- RbLiH2I4 (I222): PBEsol E<sub>f</sub> -0.84 eV atom⁻¹
- orthorhombic PbGeSiN<sub>4</sub> (Imma): r²SCAN calculated density 7.819 g cm⁻³, mean distance to the closest neighbouring atom 1.902 Å, a-axis lattice constant 6.034 Å, lattice parameter b 6.049 Å, unit-cell edge length c 8.471 Å, avg. NN distance at the Pb site (6 neighbors) 2.212 Å
- tetragonal CuTiGe (P4/nmm), at the lattice parameters of ZrCuGe: r²SCAN ρλ along the c-axis 13.68 10⁻¹⁶ Ω m²
- tetragonal Al<sub>3</sub>CuNiIr (P4mm): PBEsol bulk elastic modulus 179 GPa
- tetragonal HgNi<sub>2</sub>FeN (P4/mmm): PBEsol+DMFT largest paramagnetic-state d-shell local moment at long times 2.152 μ_B, largest equal-time local magnetic moment of any d shell 2.485 μ_B
- orthorhombic ordered Sn<sub>0.25</sub>Si<sub>0.25</sub>Ge<sub>0.5</sub> (Pmm2), at p = 4.5 GPa: PBEsol atomic volume 23.4 Å3/atom
- tetragonal BiCu<sub>2</sub>LiS<sub>4</sub> (I-42m), biaxially strained by -0.75% in the (001) plane: PET-MAD-S 1.6 (machine-learned potential) (remark: without LO-TO splitting) top zone-centre optical mode 395 cm^-1
- orthorhombic Ba<sub>3</sub>BrCl<sub>5</sub> (Amm2): PBEsol static relative permittivity 12.3